First-principles data

Compound & System & Theory & Remark & s-projected atomic spin population (PAW sphere) [electrons] & Atomic p spin population (PAW sphere) [electrons] & n_d↑ − n_d↓ in the atom's PAW sphere [electrons] \\
\hline
amorphous InGaZnO4 & In atom (neighbours O at 2.08, 2.09, 2.13, 2.26 and 2.27 Å; nearest metal Zn at 3.10 Å; 2.35 Å from the defect) at an O vacancy (charge +1; the missing O was bonded to 3 In and 1 Zn; nearest metals In at 2.1 Å, In at 2.3 Å, In at 2.4 Å, Zn at 2.4 Å and Zn at 3.0 Å) & HSE06 on r2SCAN geometries & a learned potential made the glass; it may ionize in a larger cell; this form is never the stable one in HSE06 & 0.013 & 0.003 & 0.001 \\